Calculated properties

β-phase Si3N4 (0001) surface functionalized with NH2 at 6.0 groups/nm² and NH at 6.0 groups/nm², etch step (*N)2(*NH)Si(SH) + HF(g) → (*N)2SiF(SH) + *NH2 (HF breaking the Si-N back bond (to *NH)), in-plane cell area of 1.50 nm²
functional: RPBE//r2SCAN+rVV10
remark: not checked against measurements; the path runs on past a lower adduct
energy change on forming the product from the separated reactants: 1.80 eV

zirconium(IV) silicate in I4_1/amd, Ce_Si
functional: DD-RSH-CAM
remark: a charge may not be stable; a further charge may be stable; not checked against measurements
lowest value of q among the stable charge states: -3 e

aluminium nitride in F-43m, (111)[1-10] shear loading, all other σij = 0
functional: r2SCAN
E_strain at shear strain γ = 21%: 111.7 meV per atom
E_strain at shear strain γ = 24.5%: 144.9 meV per atom
E_strain at shear strain γ = 28%: 179.9 meV per atom
E_strain at shear strain γ = 30.2%: 202.5 meV per atom
E_strain at shear strain γ = 31.5%: 215.6 meV per atom
E_strain at shear strain γ = 33.2%: 232.9 meV per atom

zinc-blende GaSb in F-43m, Ta on Ga's site, neutral, 2 unpaired electrons
functional: r2SCAN + T-matrix and Boltzmann transport
remark: this method missed its lab check; leaves out scattering by the defect's spin or reorientation
critical defect density nc for a 10% loss of lattice thermal conductivity (LTC) at 300 K: 6.6e+18 per cm³
critical defect density nc for a 50% loss of lattice thermal conductivity (LTC) at 300 K: 1.1e+20 per cm³

Cu_6 cluster on the bare buckled-dimer Ge(100) surface in its p(2×2) cell, most favorable adsorption geometry found, cluster unreacted with the surface
functional: HSE06+D3(BJ)//r2SCAN+rVV10
remark: the same calculation in r2SCAN+rVV10 missed its lab check; an atom lies within the surface; includes a change of depth between the clusters; rests on an intact structure that is metastable against reacting with the surface
E_frag (4 + 2 atoms, fragments adsorbed): 0.05 eV

Hf2Si2O5N2 glass, reaction Hf-N + H2 → Hf-H + H-N of one molecule with one Hf-N bond, single typical site: bond length 2.41 Å, Hf under attack with 5 O and 3 N neighbors, departing N with 2 Si and 2 Hf neighbors and angles to the bond of 90°, 97° and 129°
functional: r2SCAN+rVV10
remark: not checked against measurements; a learned potential made the glass; the search is unsure in glasses with a metal
insertion energy of the intact molecule from the gas phase to a site beside the bond in the empty glass: 0.44 eV

Σ27 (115)[1-10] symmetric tilt grain boundary in bcc Ta
functional: r2SCAN
remark: not checked against measurements; may depend on the cell's size
work of separation (W_sep): 4.34 J m⁻²

Ar at the Σ3 (110) twist grain boundary in bcc Mo, one solute atom per 0.84 nm²
functional: RPBE
remark: the same calculation in r2SCAN missed its lab check
segregation energy at the most stable site, relative to a substitutional site in bulk Mo (negative = favorable segregation): -0.50 eV

gaseous HfI(NMe2)3, name: tris(dimethylamido)iodohafnium
functional: G0W0@ωB97X-D3(BJ)//ωB97X-D3(BJ)
remark: not checked against measurements
binding energy of the occupied level numbered 13 from the HOMO, degenerate sets counted once: 19.9 eV
binding energy of the occupied level numbered 14 from the HOMO, degenerate sets counted once: 23.0 eV
binding energy of the occupied level numbered 15 from the HOMO, degenerate sets counted once: 27.2 eV

GaN (0001) bearing three Cl atoms for each four Ga atoms of the top layer, one impact of a neutral 35 eV Ar atom, incidence 0° from the normal, target 0.1 Å from the outermost atom, Cl, straight path 0.13 Å from Cl elevated 2.1 Å above the top and 0.40 Å from Ga at the top, T_slab = 0 K, depth counted down from the host's highest atom, negative above
functional: r2SCAN molecular dynamics
remark: one trajectory, not a mean
PE gain (t = 1 fs): -0.02 eV
PE gain (t = 6 fs): 0.07 eV
PE gain (t = 11 fs): 1.13 eV
PE gain (t = 16.3 fs): 7.68 eV
PE gain (t = 21.5 fs): 18.65 eV
PE gain (t = 26.1 fs): 16.96 eV

SiHCl3* → SiCl3* + H* over Si-terminated CoSi2(111) in the presence of 0.7 iPr-DAD per nm², 1.49 nm² cell, iPr-dad: 1,4-diisopropyl-1,4-diazabutadiene
functional: rev-vdW-DF2
remark: DFT didn't follow the whole path
r(Si···H) of the scissile bond in the transition structure: 1.56 Å
magnitude of the TS imaginary frequency with the slab atoms held fixed: 98 1/cm
q_ads(TS), net Bader charge: -0.11 e
zero-point energy contribution to the forward activation barrier: -0.06 eV

gallium zinc oxide (amorphous, 1 Ga per 1 Zn), Zn atom (bonded to 4 O at 1.92 to 2.13 Å), undefected host, quenched structure no. 5
functional: HSE06 on r2SCAN geometries
remark: such values missed their lab check; a learned potential made the glass; the sign means little, as η is near 1
nuclear quadrupole coupling constant C_Q of ⁶⁷Zn: -13.9 MHz

h-boron nitride in P6_3/mmc, (C_N–Be_B) defect complex, at the experimental lattice constants, +1 charge state, spin-1/2, near-Cs symmetry
functional: r2SCAN on HSE06 geometries
total boron spin population: 0.00 electrons
total beryllium spin population: 0.03 electrons
total carbon spin population: -0.11 electrons
total nitrogen spin population: 1.09 electrons

α-quartz SiO2(10-10) with 7.6 vicinal silanols per nm², recoil ejection of Si(OH) from the surface, single-trajectory MD, 26.13 eV recoil of the whole Si(OH) group along the outward surface normal, 3 Si-O bonds to the surface, Si 1.35 Å below the highest atom, 1.31 nm² cell, 0 K, departing fragment including ligands taken along by the kicked atoms and excluding any that broke off
functional: r2SCAN molecular dynamics
height gained by the departing fragment at t = 5.13 fs: 0.53 Å
height gained by the departing fragment at t = 10.42 fs: 1.03 Å
height gained by the departing fragment at t = 17.06 fs: 1.57 Å
height gained by the departing fragment at t = 23.34 fs: 2.01 Å
height gained by the departing fragment at t = 32.02 fs: 2.52 Å
height gained by the departing fragment at t = 42.38 fs: 3.01 Å

atom of phosphorus replacing ruthenium at the coincidence interface joining the (110) face of RuAl to the (0001) face of titanium, 1 solute per 1.26 nm², 10:18 surface unit cell match, twist angle 5.3°, Ti strain -2.2% and -4.2%
functional: r2SCAN
remark: not checked against measurements; an idealized interface, with no sites tried inside the Ti; the conductor would break within itself first
substitutional-solute segregation energy to the RuAl fracture surface from bulk RuAl (negative for favorable segregation): -2.00 eV

a-In-Hf-Zn-O (In:Hf:Zn = 3:1:2) containing an H_i defect
functional: r2SCAN
remark: a learned potential made the glass; not checked against measurements; in r2SCAN it would probably ionise first at some sites
std. dev. of the lowest single-hop energy barrier over sites, H migration among metal sites, charge state -1: 0.30 eV
standard deviation across sites of the minimum activation energy for a single hop of H from a metal to a hydroxyl, in the -1 charge state: 0.46 eV

gas-phase conversion of AlH2(CH3) to AlH3 via protonolysis by H2 with release of CH4
functional: ωB97M-V//ωB97X-D3(BJ)
H(products) − H(reactants) at 298 K: -13.0 kJ mol⁻¹
Gibbs free energy of reaction at 100 °C and 1 bar: -10.5 kJ mol⁻¹
Gibbs free energy of reaction at 200 °C and 1 bar: -9.6 kJ mol⁻¹
Gibbs free energy of reaction at 300 °C and 1 bar: -8.4 kJ mol⁻¹
Gibbs free energy of reaction at 400 °C and 1 bar: -7.0 kJ mol⁻¹

hafnium zirconate in Pc, (V_O–V_O) defect complex, two O sites: 2 Hf + 2 Zr at d̄ = 2.19 Å, and 2 Hf + 2 Zr at d̄ = 2.19 Å, M = 0 μB (q = 0), 1 μB (q = -1), metastable at q = 0
functional: DD-r2SCAN
remark: one charge is never the lowest (negative U); such values missed their lab check
Franck–Condon energy EFC in final charge state 0, from the ground-state geometry of initial charge state -1: 0.75 eV
Huang–Rhys factor S for relaxation in charge state 0 from the geometry of charge state -1: 18
effective phonon energy at charge 0, 0/-1 configuration coordinate: 31 meV
Franck–Condon energy EFC in final charge state -1, from the ground-state geometry of initial charge state 0: 0.70 eV
Huang–Rhys factor S for relaxation in charge state -1 from the geometry of charge state 0: 17
effective phonon energy at charge -1, 0/-1 configuration coordinate: 30 meV

hafnium(IV) silicate in I4_1/amd, (Si_Hf–B_Si) defect complex, global-minimum configuration found for each charge state
functional: HSE06
remark: not checked against measurements
lowest eigenvalue of the elastic dipole tensor in charge state -1, with the Fermi level at the VBM (positive for lattice expansion): -28.3 eV
intermediate principal component of the defect elastic dipole in charge state -1, Fermi energy at the valence-band maximum, positive for a defect that expands the host: -20.2 eV
maximum eigenvalue of the elastic dipole tensor Pij for q = -1 and EF = E_VBM (positive = expansive): -7.3 eV

amorphous InGaZnO_x (In/Ga/Zn molar ratio 3/1/1), In atom (bonded to 5 O; 3.64 Å from the defect) at an O vacancy with one H 3.6 Å away (charge -1; as H on metal; the missing O was bonded to 2 In and 1 Zn; the metals nearest to the vacant site are In at 1.6 Å, In at 2.1 Å, In at 2.2 Å, Zn at 2.6 Å and Zn at 3.1 Å)
functional: LAK on r2SCAN geometries
remark: such values missed their lab check, which had only other elements; a learned potential made the glass; it may ionize in a larger cell; metals trap two of the electrons, and in HSE06 such forms are almost never as stable as charge +1
C_Q(¹¹⁵In): 183 MHz

iridium in Fm-3m, randomly placed In atoms on Ir sites, N_defects/N_sites = 12.0/100
functional: PBEsol
crystal density: 20.7 g/cm3
volumetric strain with respect to the ideal crystal with an equal number of sites (error bar of at least 0.5 percentage points): 4.2 %

interstitial H near SiO2 on Si-strained Si0.5Ge0.5(001), 1.1 Å into the amorphous SiO2 from interface 2, bonded to 1 O at charge +1, bonded to 1 Si at charge -1, Fermi level at the VBM of Si0.5Ge0.5, against H2 molecules
functional: r2SCAN
remark: one site in one model; not checked against measurements
defect formation energy in charge state +1: 1.16 eV
defect formation energy in charge state -1: 1.14 eV

B-diniobium pentoxide, Be_Nb
functional: r2SCAN
remark: this charge state isn't settled
m_loc(Be), q = +2, PAW-sphere projection: 0.00 Bohr magnetons
m_loc(Be), q = 0, PAW-sphere projection: -0.01 Bohr magnetons

H-decorated V_N near the interface between Si3N4 and the polar GaN surfaces, 3.4 Å deep in a-Si3N4 on Ga-face GaN (0001), interface 1
functional: HSE06
remark: one site in one model; the passivant doesn't stay bonded at the defect; its depth differs with its charge; this method missed its lab check
A_iso(29Si) of the atom with the highest spin population, q = +1: -873.2 MHz